Simulation summary

At the HSE06 level, monoclinic Sr2HfPbO6 (P21/c, No. 14) shows a calculated E_gap of 4.0 eV.
According to OFR2, Ni3Pt4In (Pmmm) has a DOS near E_F (about ±0.4 eV) of 1.066 states/eV per atom, a degree of spin polarisation around E_F of -44.20 % and a largest local magnetic moment (spin contribution) of 0.799 μB.